Relaxed structures from a DFT study of interstitial H in amorphous In-Hf-Zn oxide (In:Hf:Zn = 3:1:2)

They can include metastable forms and reference structures, such as a clean host or a free molecule. Learned potentials proposed many of the starting structures, and made any amorphous part.

A periodic cell (HHf10In30O85Zn20, charge +1), relaxed in r2SCAN:
146
Lattice="12.2114 0 0 0 12.2114 0 0 0 12.2114" pbc="T T T"
O 1.353 8.598 0.026
O 6.393 8.658 0.011
O 0.526 11.647 0.147
O 3.768 10.577 0.207
O 3.962 1.46 0.389
O 8.868 5.159 0.382
Zn 7.542 10.157 0.616
Zn 5.014 12.04 0.582
O 7.45 2.647 0.833
In 9.27 7.706 0.791
In 1.83 1.218 0.887
O 9.41 9.854 0.94
Zn 7.948 0.712 0.981
In 6.107 6.689 1.027
O 4.169 7.575 0.999
Zn 10.602 1.831 1.052
O 11.579 5.064 1.077
In 0.144 7.198 1.102
Zn 4.963 9.377 1.155
In 1.827 10.295 1.24
Hf 5.436 2.67 1.347
O 2.218 3.321 1.379
O 1.796 6.052 1.598
O 6.253 4.722 1.704
Zn 0.281 3.662 1.886
O 6.016 0.773 1.989
O 0.082 1.713 2.041
O 7.779 7.303 2.202
In 8.472 4.229 2.275
H 1.435 5.49 2.333
O 10.9 7.996 2.271
O 6.379 9.879 2.449
O 2.176 11.963 2.471
O 8.559 11.921 2.589
O 9.854 2.693 2.731
In 3.214 7.121 2.805
O 1.921 8.839 2.807
Zn 9.747 10.26 2.844
O 4.865 2.83 3.286
O 3.774 5.221 3.304
In 2.785 3.459 3.623
O 5.314 7.353 3.578
In 6.756 11.632 3.613
O 0.793 4.499 3.712
Zn 5.602 4.956 3.746
O 9.83 5.378 3.732
In 0.464 0.465 3.808
Zn 9.611 0.917 3.848
Hf 7.034 8.377 3.843
O 10.963 11.402 3.808
O 7.317 4.016 4.151
In 10.583 7.373 4.189
O 9.072 8.891 4.261
O 2.175 1.602 4.419
In 11.169 3.656 4.382
Zn 3.334 12.11 4.407
O 5.248 0.193 4.808
In 6.212 2.168 4.763
Hf 1.872 9.197 4.847
O 3.667 10.09 4.829
O 7.915 0.91 4.931
O 2.421 7.064 4.898
O 11.139 1.593 5.027
O 11.999 8.631 5.161
O 1.193 11.111 5.168
Zn 4.345 6.849 5.285
O 6.901 9.911 5.258
In 8.501 5.251 5.408
O 7.409 7.198 5.566
Zn 11.305 10.624 5.555
O 3.121 3.885 5.824
O 5.455 5.402 5.937
In 1.599 5.351 6.029
O 10.069 3.907 6.164
O 9.907 6.969 6.198
O 0.459 3.492 6.298
In 5.129 10.392 6.304
In 2.155 2.155 6.565
Hf 8.698 8.667 6.584
O 3.316 0.362 6.72
O 4.986 8.057 6.679
O 9.38 10.711 6.657
O 5.996 2.573 6.765
In 8.158 0.167 6.867
O 1.942 8.802 6.914
Hf 11.256 2.155 7.164
Zn 4.532 4.073 7.21
In 12.104 8.238 7.304
O 0.651 0.962 7.369
O 0.127 6.091 7.373
Hf 6.35 6.464 7.446
O 12.029 10.446 7.411
In 1.778 11.254 7.443
O 8.076 5.167 7.473
O 6.33 11.683 7.618
O 9.201 1.766 7.725
In 10.42 5.217 7.779
O 2.79 6.17 7.833
In 4.907 1.089 7.868
O 3.819 10.204 7.967
Hf 3.525 8.105 8.089
O 7.528 8.07 8.146
O 10.129 8.721 8.095
In 7.462 3.254 8.275
O 3.548 2.676 8.477
O 5.795 4.722 8.636
O 11.343 3.398 8.724
In 10.466 10.902 8.71
O 5.228 7.204 9.083
O 6.599 1.61 9.315
In 1.317 5.974 9.327
O 11.251 0.605 9.426
O 0.351 7.836 9.402
O 8.651 11.775 9.42
O 1.738 11.014 9.637
O 10.228 5.856 9.699
O 4.562 0.243 9.949
O 5.941 9.972 9.914
Hf 6.725 11.865 9.861
In 10.426 7.946 10.018
O 3.076 8.568 10.031
O 8.574 3.437 10.111
In 3.777 10.543 10.133
In 9.594 1.582 10.207
Zn 0.248 2.899 10.22
Zn 4.8 5.389 10.19
Hf 6.722 8.146 10.227
Zn 0.877 9.403 10.439
Zn 0.623 0.134 10.454
In 3.809 2.168 10.537
O 11.118 9.979 10.526
O 0.554 4.79 10.84
O 3.014 5.754 10.877
O 8.578 8.157 10.941
O 1.686 1.822 10.956
O 6.407 6.151 11.204
O 5.135 3.553 11.53
In 7.241 4.188 11.498
Hf 10.633 4.898 11.487
O 10.898 2.864 11.568
Zn 3.016 7.574 11.657
O 10.91 7.053 11.861
O 6.823 11.752 11.906
O 9.656 0.539 12.147
Zn 10.65 11.046 12.084
Zn 2.108 4.662 12.198

A periodic cell (HHf10In30O85Zn20, charge +1), relaxed in HSE06:
146
Lattice="12.2114 0 0 0 12.2114 0 0 0 12.2114" pbc="T T T"
O 1.353 8.593 0.049
O 0.536 11.62 0.144
O 3.771 10.562 0.214
O 3.958 1.456 0.373
O 8.875 5.104 0.38
Zn 7.532 10.152 0.609
Zn 5.012 12.04 0.559
O 7.428 2.652 0.842
In 9.287 7.747 0.805
In 1.837 1.222 0.884
Zn 7.935 0.716 0.971
Zn 10.603 1.846 1.036
In 6.126 6.682 1.001
O 4.186 7.545 1.009
O 9.408 9.872 0.958
O 11.618 5.061 1.051
In 0.142 7.182 1.092
Zn 4.962 9.353 1.159
In 1.838 10.298 1.248
Hf 5.421 2.668 1.343
O 2.249 3.321 1.382
O 1.792 6.063 1.631
O 6.242 4.733 1.708
Zn 0.311 3.656 1.88
O 5.993 0.777 1.979
O 0.086 1.711 2.012
O 7.776 7.317 2.177
In 8.463 4.222 2.273
O 10.918 7.968 2.274
H 1.432 5.497 2.358
O 6.382 9.887 2.442
O 2.146 11.975 2.456
O 8.531 11.941 2.596
O 9.857 2.712 2.717
In 3.221 7.123 2.813
O 1.981 8.863 2.824
Zn 9.719 10.303 2.864
O 4.872 2.851 3.291
O 3.762 5.239 3.369
In 2.784 3.469 3.645
O 5.303 7.383 3.588
In 6.73 11.64 3.602
O 0.786 4.47 3.689
Zn 5.605 4.938 3.73
O 9.827 5.393 3.731
In 0.47 0.475 3.79
Zn 9.602 0.942 3.848
Hf 7.032 8.378 3.836
O 10.957 11.436 3.817
O 7.335 4.014 4.148
In 10.579 7.389 4.191
O 9.071 8.895 4.255
O 2.168 1.614 4.427
In 11.161 3.685 4.357
Zn 3.329 12.127 4.493
O 5.255 0.22 4.801
In 6.223 2.17 4.757
O 7.91 0.909 4.934
O 2.409 7.068 4.92
Hf 1.877 9.199 4.864
O 3.662 10.11 4.877
O 11.158 1.636 4.992
O 12 8.632 5.172
O 6.888 9.909 5.238
O 1.185 11.115 5.164
Zn 4.344 6.827 5.281
In 8.508 5.257 5.403
O 7.416 7.197 5.559
Zn 11.316 10.627 5.551
O 3.104 3.887 5.847
O 5.463 5.393 5.937
O 10.09 3.933 6.15
In 1.611 5.368 6.078
O 9.907 6.967 6.188
O 0.47 3.526 6.314
In 5.146 10.344 6.321
In 2.133 2.163 6.572
Hf 8.708 8.652 6.586
O 3.285 0.37 6.731
O 4.984 8.038 6.686
O 9.369 10.696 6.67
O 5.988 2.562 6.75
In 8.158 0.153 6.858
O 1.938 8.816 6.935
Hf 11.242 2.188 7.118
Zn 4.546 4.048 7.201
In 12.111 8.251 7.319
O 0.622 0.978 7.357
O 0.123 6.109 7.392
Hf 6.354 6.449 7.442
O 12.021 10.453 7.418
In 1.757 11.265 7.449
O 8.077 5.143 7.456
O 6.328 11.673 7.598
O 9.204 1.755 7.679
In 4.903 1.072 7.848
In 10.43 5.216 7.783
O 2.776 6.185 7.858
O 3.832 10.198 7.971
O 7.538 8.048 8.146
Hf 3.53 8.111 8.1
O 10.139 8.709 8.097
In 7.45 3.237 8.259
O 3.556 2.647 8.481
O 5.796 4.716 8.625
O 11.315 3.383 8.714
In 10.463 10.901 8.717
O 5.238 7.199 9.084
O 6.573 1.589 9.269
In 1.316 6 9.346
O 0.347 7.843 9.417
O 8.65 11.791 9.404
O 11.252 0.569 9.475
O 1.748 11.004 9.629
O 10.225 5.853 9.698
Hf 6.723 11.859 9.842
O 4.564 0.224 9.949
O 5.957 9.964 9.902
In 10.416 7.939 10.018
O 3.092 8.568 10.042
O 8.532 3.381 10.092
In 3.782 10.534 10.128
In 9.611 1.578 10.201
Zn 0.243 2.896 10.207
Zn 4.809 5.388 10.19
Hf 6.733 8.139 10.222
Zn 0.648 0.127 10.468
In 3.819 2.147 10.527
Zn 0.862 9.41 10.461
O 11.099 9.966 10.524
O 0.561 4.786 10.817
O 3.015 5.76 10.884
O 1.694 1.825 10.959
O 8.582 8.162 10.956
O 6.43 6.128 11.197
O 10.892 2.874 11.548
O 5.144 3.534 11.518
In 7.249 4.164 11.493
Hf 10.642 4.906 11.493
Zn 3.021 7.576 11.672
O 10.894 7.057 11.868
O 6.823 11.751 11.891
O 9.648 0.551 12.143
Zn 10.65 11.056 12.078
Zn 2.106 4.668 12.202
O 6.385 8.649 12.209

A periodic cell (HHf10In30O85Zn20, charge +1), relaxed in r2SCAN:
146
Lattice="12.2114 0 0 0 12.2114 0 0 0 12.2114" pbc="T T T"
O 1.323 8.76 0.029
O 3.802 10.616 0.207
O 0.542 11.777 0.162
O 3.932 1.489 0.388
O 8.845 5.162 0.407
Zn 7.605 10.252 0.637
Zn 5.026 12.095 0.565
O 4.342 7.618 0.815
In 9.331 7.804 0.785
In 1.814 1.307 0.92
O 7.415 2.714 0.862
In 6.251 6.725 0.942
O 9.471 9.921 0.925
Zn 7.978 0.8 0.97
Zn 5.058 9.414 1.037
Zn 10.688 1.895 1.09
O 2.017 6.269 1.108
O 11.597 5.155 1.242
In 0.243 7.248 1.181
In 1.859 10.358 1.233
Hf 5.383 2.724 1.344
O 2.356 3.398 1.481
O 6.145 4.793 1.732
O 5.973 0.852 2.005
Zn 0.518 3.931 2.038
O 0.142 1.899 2.129
O 7.84 7.335 2.2
In 8.444 4.227 2.277
O 10.948 8.067 2.285
O 6.39 9.894 2.426
In 3.316 7.102 2.516
O 8.515 11.923 2.539
O 2.164 11.991 2.491
O 9.802 2.656 2.752
O 1.979 8.746 2.801
Zn 9.745 10.286 2.846
O 4.841 2.951 3.313
O 5.28 7.38 3.516
O 3.654 5.387 3.597
In 6.729 11.64 3.586
In 2.787 3.484 3.749
Zn 5.607 4.963 3.722
O 9.8 5.378 3.71
In 0.451 0.518 3.833
Zn 9.587 0.89 3.848
Hf 7.004 8.381 3.825
O 10.925 11.473 3.807
O 0.764 4.462 4.004
O 7.35 3.991 4.142
H 1.701 6.388 4.218
In 10.537 7.39 4.158
O 9.039 8.929 4.237
In 11.057 3.62 4.314
Zn 3.328 12.104 4.357
O 2.184 1.589 4.481
In 6.22 2.17 4.728
O 5.223 0.213 4.77
Hf 1.813 9.219 4.814
O 3.619 10.094 4.813
O 7.899 0.874 4.913
O 2.011 6.915 4.976
O 11.154 1.617 5.069
O 11.941 8.669 5.137
O 1.133 11.084 5.112
Zn 4.224 6.668 5.163
O 6.845 9.897 5.249
In 8.531 5.248 5.422
O 7.398 7.186 5.534
Zn 11.271 10.624 5.551
O 3.091 3.828 5.897
O 5.493 5.321 5.859
O 10.14 3.923 6.178
O 9.903 7.003 6.157
In 1.475 5.164 6.266
In 5.078 10.382 6.283
O 4.842 7.889 6.559
Hf 8.698 8.661 6.561
O 9.39 10.698 6.627
O 3.335 0.237 6.742
In 2.19 2.038 6.656
O 5.984 2.516 6.738
O 0.529 3.366 6.698
O 1.933 8.756 6.846
In 8.137 0.129 6.856
Hf 11.268 2.049 7.214
Zn 4.557 4.011 7.17
O 0.638 0.805 7.333
In 12.054 8.179 7.263
Hf 6.311 6.457 7.368
O 12.021 10.37 7.415
O 8.086 5.148 7.475
O 0.01 6.037 7.51
In 1.77 11.154 7.457
O 6.321 11.628 7.607
O 9.16 1.744 7.672
O 2.712 6.133 7.831
In 4.915 1.025 7.872
In 10.344 5.086 7.922
O 3.836 10.102 7.973
Hf 3.494 8.038 8.083
O 7.491 8.066 8.092
O 10.095 8.698 8.106
In 7.435 3.206 8.229
O 3.551 2.596 8.463
O 5.777 4.71 8.564
In 10.459 10.872 8.712
O 11.148 3.25 8.855
O 5.236 7.216 9.023
O 6.547 1.583 9.287
O 11.259 0.579 9.394
In 1.297 6.003 9.398
O 0.364 7.876 9.384
O 8.649 11.763 9.399
O 1.766 11.025 9.643
O 10.233 5.828 9.812
O 5.961 9.963 9.929
Hf 6.738 11.857 9.869
O 4.553 0.195 9.971
In 10.48 7.934 10.027
O 3.06 8.502 10.045
O 8.505 3.392 10.056
Zn 4.823 5.4 10.122
In 3.792 10.476 10.143
In 9.672 1.657 10.194
Hf 6.775 8.141 10.177
Zn 0.231 2.958 10.264
Zn 0.66 0.174 10.439
Zn 0.872 9.441 10.441
In 3.822 2.148 10.524
O 11.121 10.002 10.536
O 3.04 5.671 10.744
O 0.546 4.809 10.907
O 8.628 8.134 10.902
O 1.683 1.89 10.969
O 6.452 6.149 11.123
O 5.156 3.542 11.517
In 7.257 4.181 11.459
O 10.894 2.941 11.637
Hf 10.693 4.974 11.637
Zn 2.903 7.476 11.693
O 10.988 7.11 11.914
O 6.845 11.82 11.916
Zn 10.693 11.124 12.07
O 9.7 0.618 12.156
Zn 2.189 4.672 12.191
O 6.556 8.703 12.193

A periodic cell (HHf10In30O85Zn20, charge +1), relaxed in HSE06:
146
Lattice="12.2114 0 0 0 12.2114 0 0 0 12.2114" pbc="T T T"
O 1.326 8.768 0.05
O 3.804 10.606 0.21
O 0.549 11.768 0.163
O 3.923 1.49 0.373
O 8.853 5.115 0.408
Zn 5.022 12.1 0.534
Zn 7.596 10.246 0.63
O 4.363 7.594 0.827
In 9.35 7.841 0.795
In 1.815 1.309 0.918
O 7.398 2.718 0.87
In 6.27 6.716 0.92
O 9.469 9.939 0.94
Zn 7.962 0.801 0.956
Zn 5.057 9.396 1.035
Zn 10.685 1.909 1.084
O 2.021 6.287 1.112
O 11.631 5.153 1.228
In 0.244 7.241 1.165
In 1.868 10.367 1.24
Hf 5.37 2.723 1.341
O 2.369 3.396 1.483
O 6.153 4.802 1.734
O 5.955 0.854 1.983
Zn 0.54 3.927 2.049
O 0.143 1.899 2.113
O 7.839 7.351 2.171
In 8.427 4.221 2.28
O 10.968 8.041 2.284
O 6.39 9.9 2.423
In 3.325 7.104 2.515
O 8.485 11.941 2.548
O 2.135 12.002 2.482
O 9.797 2.673 2.747
O 2.029 8.763 2.822
Zn 9.715 10.33 2.862
O 4.85 2.963 3.318
O 5.273 7.393 3.535
O 3.642 5.391 3.588
In 6.699 11.651 3.576
Zn 5.599 4.966 3.72
O 9.797 5.387 3.708
In 0.456 0.528 3.819
In 2.795 3.486 3.766
Hf 7.006 8.382 3.815
O 10.92 11.503 3.816
Zn 9.573 0.909 3.856
O 0.762 4.444 4.01
O 7.358 4.001 4.151
H 1.76 6.373 4.242
In 10.54 7.403 4.155
O 9.039 8.927 4.225
In 11.046 3.643 4.291
O 2.172 1.602 4.494
Zn 3.323 12.12 4.455
In 6.233 2.178 4.728
O 5.229 0.254 4.753
Hf 1.819 9.227 4.829
O 7.891 0.869 4.923
O 3.62 10.11 4.863
O 11.172 1.656 5.043
O 2.037 6.909 5
O 11.951 8.661 5.147
O 1.128 11.087 5.107
Zn 4.225 6.683 5.171
O 6.84 9.887 5.233
In 8.546 5.257 5.42
O 7.402 7.183 5.53
Zn 11.277 10.624 5.55
O 3.072 3.834 5.907
O 5.478 5.333 5.862
O 9.9 7.001 6.135
O 10.17 3.943 6.173
In 1.473 5.174 6.29
In 5.099 10.291 6.311
O 4.852 7.905 6.58
Hf 8.707 8.646 6.559
O 9.388 10.679 6.623
O 3.296 0.255 6.749
In 2.166 2.05 6.67
O 5.971 2.516 6.726
O 0.541 3.393 6.758
In 8.136 0.104 6.856
O 1.932 8.759 6.86
Hf 11.248 2.076 7.172
Zn 4.56 3.997 7.162
O 0.601 0.817 7.324
In 12.067 8.189 7.277
Hf 6.318 6.444 7.367
O 12.018 10.373 7.423
O 8.091 5.124 7.459
O 0.004 6.052 7.518
In 1.75 11.171 7.467
O 9.158 1.734 7.626
O 6.307 11.612 7.577
In 4.91 1.008 7.841
O 2.699 6.148 7.848
In 10.356 5.075 7.932
O 3.828 10.104 7.98
Hf 3.495 8.043 8.101
O 7.504 8.046 8.092
O 10.107 8.682 8.102
In 7.425 3.187 8.215
O 3.558 2.57 8.463
O 5.781 4.706 8.553
In 10.459 10.865 8.718
O 11.114 3.222 8.859
O 5.245 7.209 9.025
O 6.535 1.554 9.235
O 8.635 11.741 9.345
O 11.249 0.54 9.448
In 1.299 6.02 9.407
O 0.36 7.874 9.399
O 1.768 11.016 9.641
O 10.231 5.82 9.812
Hf 6.735 11.844 9.843
O 5.964 9.951 9.912
O 4.556 0.182 9.968
O 8.463 3.343 10.047
In 10.469 7.923 10.023
Zn 4.832 5.396 10.122
O 3.071 8.507 10.057
In 3.791 10.475 10.14
In 9.702 1.677 10.195
Hf 6.783 8.135 10.174
Zn 0.233 2.964 10.256
Zn 0.677 0.171 10.453
In 3.829 2.128 10.513
Zn 0.857 9.443 10.46
O 11.104 9.985 10.536
O 3.042 5.68 10.744
O 0.548 4.812 10.886
O 8.632 8.134 10.915
O 1.691 1.892 10.966
O 6.472 6.129 11.12
O 5.164 3.524 11.503
In 7.264 4.162 11.462
O 10.897 2.953 11.628
Hf 10.7 4.982 11.648
Zn 2.916 7.479 11.705
O 10.975 7.113 11.918
O 6.847 11.814 11.894
O 9.691 0.634 12.149
Zn 10.69 11.137 12.059
Zn 2.189 4.686 12.195
O 6.548 8.698 12.178

A periodic cell (HHf10In30O85Zn20, charge +1), relaxed in r2SCAN:
146
Lattice="12.2114 0 0 0 12.2114 0 0 0 12.2114" pbc="T T T"
O 6.389 8.668 0.025
O 3.762 10.6 0.235
O 0.493 11.74 0.178
O 8.873 5.15 0.38
O 3.954 1.462 0.455
Zn 7.548 10.15 0.593
Zn 5.021 12.044 0.59
O 7.443 2.628 0.844
In 9.283 7.724 0.771
In 1.768 1.276 0.924
O 9.42 9.873 0.912
Zn 7.981 0.706 0.988
O 1.89 6.239 1.033
O 4.174 7.607 1.041
Zn 10.655 1.898 1.078
In 6.09 6.717 1.076
In 0.158 7.26 1.122
O 11.524 5.129 1.153
Zn 4.94 9.378 1.183
In 1.802 10.335 1.246
Hf 5.439 2.675 1.377
O 2.245 3.346 1.378
O 6.286 4.716 1.691
O 6.046 0.758 2.001
Zn 0.452 3.924 1.955
O 0.087 1.861 2.145
O 7.834 7.299 2.189
In 8.456 4.254 2.278
O 10.888 8.045 2.28
O 6.392 9.853 2.474
O 2.152 12.001 2.489
O 8.6 11.887 2.607
In 2.986 6.914 2.656
O 9.786 2.681 2.757
O 1.823 8.786 2.766
Zn 9.811 10.233 2.812
O 3.812 5.124 3.101
O 4.845 2.74 3.316
O 5.466 7.207 3.476
In 2.802 3.461 3.624
In 6.749 11.622 3.588
Zn 5.648 5.141 3.685
O 9.825 5.372 3.725
In 0.455 0.484 3.841
Zn 9.574 0.91 3.845
Hf 7.086 8.373 3.828
O 11.049 11.338 3.825
O 0.78 4.492 3.886
O 7.29 4.051 4.165
In 10.585 7.355 4.18
In 11.112 3.605 4.313
O 9.092 8.881 4.277
O 2.15 1.662 4.449
Zn 3.259 12.167 4.358
In 6.209 2.204 4.762
O 2.394 6.964 4.779
Hf 1.873 9.114 4.807
O 3.841 9.484 4.827
O 5.139 12.183 4.788
O 7.84 0.868 4.892
O 11.103 1.569 5.027
Zn 4.343 7.398 5.091
O 11.992 8.631 5.148
O 1.563 11.122 5.104
O 6.934 9.827 5.341
In 8.528 5.243 5.419
O 7.384 7.153 5.574
Zn 11.164 10.567 5.565
H 4.548 4.859 5.795
O 5.293 5.516 5.763
O 3.203 3.943 5.913
In 1.523 5.322 5.928
O 10.119 3.91 6.156
O 9.895 6.971 6.202
In 5.106 10.419 6.272
O 0.516 3.455 6.437
In 2.175 2.153 6.586
Hf 8.643 8.657 6.588
O 9.351 10.734 6.651
O 3.349 0.4 6.774
O 6.121 2.421 6.764
O 5.015 8.002 6.776
In 8.096 0.194 6.866
O 1.932 8.628 6.884
Hf 11.262 2.132 7.178
O 0.641 0.903 7.296
In 12.072 8.213 7.282
O 12.041 10.438 7.323
O 0.126 6.066 7.37
Hf 6.306 6.451 7.443
In 1.789 11.259 7.426
O 8.027 5.13 7.459
O 6.299 11.667 7.641
O 9.191 1.756 7.694
Zn 3.93 4.356 7.811
In 10.414 5.181 7.812
O 2.825 6.051 7.837
In 4.907 1.138 7.916
O 3.758 10.165 7.931
Hf 3.507 8.082 8.12
O 10.108 8.755 8.08
O 7.52 7.993 8.163
In 7.41 3.235 8.26
O 3.435 2.646 8.588
O 5.689 4.718 8.562
In 10.462 10.929 8.669
O 11.27 3.359 8.76
O 5.229 7.176 9.114
In 1.282 5.972 9.32
O 11.257 0.623 9.392
O 6.528 1.613 9.357
O 0.335 7.843 9.375
O 8.638 11.804 9.427
O 1.724 11.021 9.618
O 10.215 5.868 9.712
O 5.917 9.96 9.911
Hf 6.707 11.856 9.864
O 4.525 0.213 9.983
In 10.411 7.967 10.004
O 8.512 3.414 10.08
O 3.071 8.514 10.072
In 9.603 1.606 10.207
Zn 0.227 2.904 10.235
Hf 6.706 8.137 10.249
In 3.75 10.503 10.157
Zn 4.849 5.404 10.274
Zn 0.849 9.421 10.413
Zn 0.619 0.14 10.464
O 11.097 10.02 10.487
In 3.795 2.129 10.624
O 3.012 5.688 10.73
O 0.523 4.785 10.83
O 8.57 8.179 10.934
O 1.662 1.833 10.989
O 6.428 6.149 11.242
O 5.133 3.552 11.549
In 7.259 4.174 11.53
Hf 10.666 4.942 11.531
O 10.877 2.901 11.582
Zn 2.873 7.481 11.752
O 10.926 7.095 11.853
O 6.829 11.753 11.91
Zn 2.138 4.652 12.134
Zn 10.649 11.081 12.062
O 9.686 0.584 12.168
O 1.271 8.758 12.204

A periodic cell (HHf10In30O85Zn20, charge +1), relaxed in HSE06:
146
Lattice="12.2114 0 0 0 12.2114 0 0 0 12.2114" pbc="T T T"
O 6.383 8.669 0.02
O 1.28 8.755 0.002
O 3.767 10.58 0.238
O 0.517 11.731 0.182
O 3.942 1.467 0.439
O 8.88 5.099 0.375
Zn 5.012 12.049 0.524
Zn 7.544 10.151 0.576
In 9.306 7.777 0.792
In 1.77 1.283 0.921
O 7.415 2.633 0.852
O 9.419 9.906 0.937
Zn 7.973 0.721 0.956
Zn 10.658 1.922 1.065
O 11.557 5.122 1.146
O 1.889 6.242 1.054
In 6.116 6.716 1.06
In 0.164 7.256 1.106
O 4.195 7.58 1.051
Zn 4.941 9.361 1.197
In 1.817 10.335 1.248
Hf 5.422 2.682 1.375
O 2.271 3.343 1.389
O 6.287 4.728 1.704
O 6.001 0.761 1.967
Zn 0.493 3.933 1.976
O 0.09 1.865 2.127
O 7.837 7.318 2.171
In 8.447 4.275 2.275
O 10.915 8.024 2.276
O 6.391 9.869 2.495
O 2.131 12.007 2.485
O 8.559 11.931 2.609
O 9.774 2.708 2.742
In 2.993 6.91 2.659
O 1.864 8.795 2.77
Zn 9.764 10.298 2.84
O 3.802 5.123 3.127
O 4.879 2.744 3.34
O 5.473 7.215 3.486
In 6.69 11.683 3.541
In 2.823 3.455 3.656
Zn 5.653 5.166 3.679
O 9.827 5.399 3.719
In 0.451 0.504 3.825
Zn 9.553 0.944 3.846
Hf 7.082 8.388 3.835
O 11.033 11.384 3.845
O 0.777 4.454 3.915
O 7.328 4.091 4.171
In 10.579 7.387 4.176
In 11.082 3.639 4.271
O 9.086 8.899 4.254
Zn 3.235 12.15 4.356
O 2.147 1.66 4.454
In 6.27 2.301 4.778
O 2.373 6.942 4.778
Hf 1.875 9.093 4.818
O 5.106 12.091 4.795
O 7.801 0.877 4.89
O 3.837 9.432 4.854
O 11.108 1.623 4.991
Zn 4.333 7.37 5.099
O 1.56 11.105 5.104
O 11.988 8.636 5.155
In 8.561 5.28 5.43
O 6.947 9.767 5.403
O 7.394 7.139 5.575
Zn 11.179 10.566 5.571
H 4.548 4.847 5.793
O 5.298 5.488 5.761
O 3.191 3.935 5.918
In 1.518 5.316 5.949
O 10.158 3.948 6.143
O 9.896 6.995 6.185
In 5.112 10.396 6.26
O 0.545 3.472 6.516
In 2.157 2.144 6.591
Hf 8.63 8.654 6.593
O 9.356 10.726 6.656
O 3.318 0.409 6.806
O 6.086 2.441 6.761
O 5.01 7.951 6.788
In 8.098 0.168 6.85
O 1.922 8.604 6.896
Hf 11.25 2.152 7.129
O 0.597 0.89 7.252
In 12.063 8.211 7.291
O 12.042 10.425 7.339
O 0.119 6.071 7.381
Hf 6.31 6.433 7.448
In 1.773 11.261 7.422
O 8.033 5.101 7.451
O 9.185 1.746 7.625
O 6.298 11.673 7.624
Zn 3.931 4.337 7.807
In 10.433 5.157 7.839
In 4.9 1.13 7.899
O 2.819 6.039 7.854
O 3.767 10.15 7.912
Hf 3.508 8.075 8.117
O 10.105 8.754 8.092
In 7.398 3.218 8.249
O 7.528 7.965 8.174
O 3.443 2.631 8.599
O 5.686 4.717 8.562
In 10.466 10.923 8.679
O 11.216 3.316 8.766
O 5.239 7.174 9.127
O 6.495 1.603 9.322
In 1.291 5.99 9.327
O 11.264 0.584 9.436
O 0.325 7.836 9.384
O 8.641 11.823 9.401
O 1.739 11.01 9.605
O 10.211 5.863 9.72
Hf 6.71 11.856 9.837
O 5.935 9.956 9.898
O 4.53 0.194 9.999
In 10.4 7.959 10.007
O 8.471 3.357 10.068
O 3.079 8.516 10.068
In 3.76 10.491 10.134
In 9.636 1.615 10.197
Zn 0.224 2.906 10.226
Hf 6.717 8.133 10.247
Zn 4.857 5.413 10.279
Zn 0.845 9.417 10.417
Zn 0.651 0.131 10.474
O 11.09 10.006 10.492
In 3.804 2.116 10.616
O 3.015 5.703 10.739
O 0.528 4.785 10.806
O 1.669 1.839 10.99
O 8.576 8.194 10.957
O 6.452 6.133 11.245
O 5.14 3.541 11.545
In 7.266 4.154 11.525
Hf 10.68 4.953 11.549
O 10.877 2.915 11.57
Zn 2.889 7.489 11.761
O 10.912 7.1 11.864
O 6.839 11.756 11.889
Zn 2.136 4.664 12.139
Zn 10.654 11.095 12.055
O 9.69 0.602 12.16
